Computed values

Calculations on the (10-10) surface of trigonal Ni1 Pd2 Sb6 (P-31m) (17.2 Å film) with HSE06 hybrid DFT yield a vacuum work function of 4.69 eV.
Calculations on a neutral Cd vacancy (site 5 of 8) in Cd4SSe2Te (R3m) (48-atom cell, from the pure elements) with r2SCAN meta-GGA yield an E_form of 3.84 eV.
Calculations on the (010) surface of monoclinic ordered K0.4Li0.6Br (C2/m) (4.2 Å film) with r2SCAN meta-GGA yield a surface energy per unit area of 0.20 J/m².
Calculations on tetragonal Ge1 Rh2 Si1 Sr1 (P4/nmm) with r2SCAN meta-GGA (remark: doubtful) yield a DOS near EF (about ±0.2 eV) of 0.515 states/eV per atom.